Q: What does r2SCAN+rVV10 give for Ba6Te3Se2S (C2/m)?
A: The elastic modulus c46 is -5.6 GPa.

Q: What does r2SCAN+U give for AgV2O10P2 (P2_1/c)?
A: The elastic modulus c44 is 51.7 GPa, the elastic modulus c55 is 30.5 GPa, the elastic modulus c66 is 32.8 GPa, the elastic modulus c15 is -3.5 GPa, the elastic modulus c25 is 8.4 GPa and the elastic modulus c35 is -12.6 GPa.

Task: estimate the r2SCAN result for In5CuS8 (C2).
Answer: elastic modulus c44 25.6 GPa, elastic modulus c55 8.5 GPa, elastic modulus c66 25.9 GPa, elastic modulus c15 -0.6 GPa, elastic modulus c25 0.0 GPa and elastic modulus c35 0.4 GPa

Task: estimate the r2SCAN result for Zr4N5 (C2/m).
Answer: elastic modulus c11 352 GPa, elastic modulus c12 111 GPa, elastic modulus c13 164 GPa, elastic modulus c22 438 GPa, elastic modulus c23 118 GPa and elastic modulus c33 380 GPa

Q: What does r2SCAN+rVV10 give for NbNaCl6 (P2_1/c)?
A: The elastic modulus c44 is 10.9 GPa, the elastic modulus c55 is 5.9 GPa, the elastic modulus c66 is 7.4 GPa, the elastic modulus c15 is 2.0 GPa, the elastic modulus c25 is -0.5 GPa and the elastic modulus c35 is -0.6 GPa.

Task: estimate the r2SCAN result for SrGeF6 (R-3).
Answer: elastic modulus c15 -13.8 GPa

Q: What does r2SCAN+U give for CrIn2SrF8 (P-1)?
A: The elastic modulus c24 is 4.2 GPa, the elastic modulus c25 is 1.3 GPa, the elastic modulus c26 is 10.1 GPa, the elastic modulus c34 is -11.5 GPa, the elastic modulus c35 is 10.5 GPa and the elastic modulus c36 is -1.7 GPa.

Task: estimate the r2SCAN result for TaNb6Rh (Amm2).
Answer: elastic modulus c44 82.2 GPa, elastic modulus c55 64.1 GPa and elastic modulus c66 61.9 GPa

Task: estimate the r2SCAN result for NiZr4Si4 (C2/m).
Answer: elastic modulus c46 -7.4 GPa

Q: What does r2SCAN give for TiMo3 (Immm)?
A: The elastic modulus c11 is 400 GPa, the elastic modulus c12 is 144 GPa, the elastic modulus c13 is 136 GPa, the elastic modulus c22 is 343 GPa, the elastic modulus c23 is 206 GPa and the elastic modulus c33 is 323 GPa.

Task: estimate the r2SCAN result for IrMn5 (Amm2).
Answer: elastic modulus c44 63.2 GPa, elastic modulus c55 35.5 GPa and elastic modulus c66 56.6 GPa

Q: What does r2SCAN give for Sn2Mn3S2 (R-3m)?
A: The elastic modulus c11 is 79.5 GPa, the elastic modulus c12 is 10.5 GPa, the elastic modulus c13 is 33.9 GPa, the elastic modulus c33 is 122 GPa, the elastic modulus c44 is 32.4 GPa and the elastic modulus c14 is 2.7 GPa.

Task: estimate the r2SCAN result for ScNiAl (Pnma).
Answer: elastic modulus c11 163 GPa, elastic modulus c12 75.6 GPa, elastic modulus c13 91.8 GPa, elastic modulus c22 196 GPa, elastic modulus c23 94.7 GPa and elastic modulus c33 173 GPa

Q: What does r2SCAN give for MoLa2O6 (I4_1/acd)?
A: The elastic modulus c11 is 168 GPa, the elastic modulus c12 is 54.9 GPa, the elastic modulus c13 is 77.0 GPa, the elastic modulus c33 is 192 GPa, the elastic modulus c44 is 48.7 GPa and the elastic modulus c66 is 39.0 GPa.

Q: What does r2SCAN give for InRuLa3 (P6_3/mmc)?
A: The elastic modulus c11 is 76.2 GPa, the elastic modulus c12 is 25.2 GPa, the elastic modulus c13 is 23.1 GPa, the elastic modulus c33 is 89.3 GPa and the elastic modulus c44 is 23.4 GPa.

Task: estimate the r2SCAN result for CoBaN3 (C2/m).
Answer: elastic modulus c46 -0.5 GPa

Task: estimate the r2SCAN result for Mn2SrAsP (I4mm).
Answer: elastic modulus c11 124 GPa, elastic modulus c12 17.6 GPa, elastic modulus c13 29.6 GPa, elastic modulus c33 82.7 GPa, elastic modulus c44 13.0 GPa and elastic modulus c66 36.0 GPa

Task: estimate the r2SCAN result for MnCoSn4 (I4/m).
Answer: elastic modulus c16 5.5 GPa

Q: What does r2SCAN give for RuV2Nb (Fm-3m)?
A: The elastic modulus c11 is 412 GPa, the elastic modulus c12 is 138 GPa and the elastic modulus c44 is 72.3 GPa.

Q: What does r2SCAN give for V3WIr4 (Cmmm)?
A: The elastic modulus c44 is 231 GPa, the elastic modulus c55 is 178 GPa and the elastic modulus c66 is 188 GPa.

Q: What does r2SCAN give for Nb2Ti3Sr4O15 (R-3m)?
A: The elastic modulus c11 is 336 GPa, the elastic modulus c12 is 116 GPa, the elastic modulus c13 is 124 GPa, the elastic modulus c33 is 344 GPa, the elastic modulus c44 is 129 GPa and the elastic modulus c14 is -12.7 GPa.

Q: What does r2SCAN give for InRh2Ca2 (C2/c)?
A: The elastic modulus c11 is 117 GPa, the elastic modulus c12 is 45.7 GPa, the elastic modulus c13 is 68.6 GPa, the elastic modulus c22 is 94.6 GPa, the elastic modulus c23 is 48.1 GPa and the elastic modulus c33 is 122 GPa.

Task: estimate the r2SCAN result for Zn9HfMg2 (R-3m).
Answer: elastic modulus c11 151 GPa, elastic modulus c12 80.5 GPa, elastic modulus c13 49.7 GPa, elastic modulus c33 179 GPa, elastic modulus c44 52.4 GPa and elastic modulus c14 16.4 GPa

Task: estimate the r2SCAN result for AlPd2La5 (I4/mcm).
Answer: elastic modulus c11 66.6 GPa, elastic modulus c12 44.1 GPa, elastic modulus c13 35.5 GPa, elastic modulus c33 60.0 GPa, elastic modulus c44 12.4 GPa and elastic modulus c66 17.8 GPa